DFT results

compound  system  method  remark  Mo 3d5/2 core-level binding energy relative to E_F (calibrated against one experimental peak) [eV]  Mo 3d5/2 binding energy shift relative to the substrate peak [eV]
Mo(110) surface with a 1/2 ML (2×1) oxygen overlayer in threefold sites  surface Mo atom (bonded to 2 O and 10 Mo, and to O of the adsorbate; 1.1 Å below the adsorbate-free surface's top heavy atom) beside intact adsorbed MoOCl4, coverage 0.89 per nm²  RPBE ΔSCF on r²SCAN+rVV10 geometries  its lab check passed, but had no case like this; partly dissociated, with a bond stretched by over 18%; at best metastable, as a reacted form is lower  228.38  0.49